DFT results

We ran r²SCAN+D3(BJ)-ATM+SOC on the P_N defect in tetragonal Ag1 Ba2 Ir1 N1 (P4/mmm) (1 of 6 replaced) and found that its electronic density of states near the Fermi level (within about 0.4 eV) is 0.381 states/eV per atom.

When Ni substituting for Ge in A15 Mo3Ge (Pm-3n) (25% Ni) is calculated with HSE12, the electronic density of states near the Fermi level (within about 0.4 eV) is 0.388 states/eV per atom.

We ran r²SCAN on the Mo_Se⁰ defect (site 7 of 8) in triclinic ordered TaW0.5Mo0.5Se4 (P1) (24-atom host supercell) and found that its electronic density of states near the Fermi level (within about 0.4 eV) is 0.322 states/eV per atom.

We ran LDA on monoclinic titanium tritelluride (TiTe3) (P2_1/m) and found that its electronic density of states near the Fermi level (within about 0.4 eV) is 0.398 states/eV per atom.

We ran r²SCAN on the Li_i⁰ defect in monoclinic ordered Sn0.5Ge0.5 (Cm) (36-atom host supercell) and found that its electronic density of states near the Fermi level (within about 0.4 eV) is 0.133 states/eV per atom.

When the As_Mn defect in cubic Co2 Ge1 Mn1 (Fm-3m) (with 25% arsenic) is calculated with MVS, the electronic density of states near the Fermi level (within about 0.4 eV) is 0.442 states/eV per atom, the spin polarisation of the electronic states near the Fermi level is 6.70 %, the M_tot per cell is 18.4 μ_B and the maximum site-projected spin moment is 3.441 μ_B.

We ran optPBE-vdW on a neutral B interstitial in Sr3Ta2O7 (I4/mmm) (24-atom cell) and found that its electronic density of states near the Fermi level (within about 0.4 eV) is 0.123 states/eV per atom.

We ran GGA-PBEsol on the Sn_Cu⁰ defect in trigonal Cu1 Pd1 Sn2 (P-3m1) (36-atom host supercell) and found that its electronic density of states near the Fermi level (within about 0.4 eV) is 0.341 states/eV per atom.

We ran r²SCAN+rVV10 on the In_Ge defect (site 2 of 2) in rhombohedral C5 Ge2 Si5 Sn2 (R3m) (1 of 6 replaced) and found that its electronic density of states near the Fermi level (within about 0.4 eV) is 0.154 states/eV per atom.

When MgScNiCu (F-43m) is calculated with LDA, the electronic density of states near the Fermi level (within about 0.4 eV) is 0.664 states/eV per atom.

We ran GGA-PBEsol on monoclinic As3 Ba1 (C2/m) and found that its electronic density of states near the Fermi level (within about 0.4 eV) is 0.157 states/eV per atom.

When tetragonal Al3 Mn4 Ta1 (P4/mmm) is calculated with HISS, the electronic density of states near the Fermi level (within about 0.4 eV) is 0.302 states/eV per atom, the spin polarisation of the electronic states near the Fermi level is -13.24 % and the maximum site-projected spin moment is 3.883 μ_B.

We ran WC on the N_i⁰ defect in monoclinic ordered Hf0.375Zr0.375Ti0.25N (Cm) (48-atom host supercell) and found that its electronic density of states near the Fermi level (within about 0.4 eV) is 0.331 states/eV per atom.

When the F_O defect (2-fold site) in orthorhombic Hg1 O6 Pd1 Rh2 (Cmmm) (1 of 18 replaced) is calculated with LDA, the electronic density of states near the Fermi level (within about 0.4 eV) is 0.587 states/eV per atom.

When hexagonal Ge1 Os1 Sc1 (P-62m) is calculated with HISS, the electronic density of states near the Fermi level (within about 0.4 eV) is 0.125 states/eV per atom.

When the Ag_Al defect in Nb2AlC MAX phase (P6_3/mmc) (1 of 8 replaced) is calculated with r²SCAN, the electronic density of states near the Fermi level (within about 0.4 eV) is 0.393 states/eV per atom.

When monoclinic Ba3 Bi4 Li4 (C2/m) is calculated with r²SCAN, the electronic density of states near the Fermi level (within about 0.4 eV) is 0.162 states/eV per atom.

When As substituting for Sb in La2Au4Ga3Sb (P-4m2) (1 in 4) is calculated with GGA-PBEsol, the electronic density of states near the Fermi level (within about 0.4 eV) is 0.501 states/eV per atom.

We ran r²SCAN+SOC on the B_C defect in rhombohedral C1 Hf2 Mg1 (R-3m) (1 of 13 replaced) and found that its electronic density of states near the Fermi level (within about 0.4 eV) is 0.420 states/eV per atom.

When trigonal C7 Nb2 P1 Si2 Ta4 (P3m1) (large pair separation) is calculated with HSE06, the electronic density of states near the Fermi level (within about 0.4 eV) is 0.349 states/eV per atom.

We ran GGA-PBEsol on the Zn_Ag defect (site 2 of 5) in orthorhombic Ag10 La1 Sr1 (Pmmm) (1 of 20 replaced) and found that its electronic density of states near the Fermi level (within about 0.4 eV) is 0.500 states/eV per atom.

When the Pb_Bi defect in rhombohedral Bi1 C2 Sc4 (R-3m) (1 of 4 replaced) is calculated with r²SCAN, the electronic density of states near the Fermi level (within about 0.4 eV) is 0.545 states/eV per atom.

We ran LDA on the V_Zr⁰ defect in cubic FeZrF6 (32-atom host supercell) and found that its electronic density of states near the Fermi level (within about 0.4 eV) is 0.395 states/eV per atom, its spin polarisation of the electronic states near the Fermi level is -33.37 %, its M_tot per cell is 17.14 μ_B and its maximum site-projected spin moment is 3.938 μ_B.

When tetragonal Rh2 Sn1 Y1 (P4/mmm) is calculated with HSE06, the electronic density of states near the Fermi level (within about 0.4 eV) is 0.472 states/eV per atom.